Calculations on NbSn₂Se₂S₄ (No. 12) with HISS (remark: doubtful: it includes the strain energy of another functional's geometry) yield an energy relative to the composition-weighted average of NbSn₂S₆ and NbSn₂Se₆ in their C2/m forms of 10.18 meV atom⁻¹.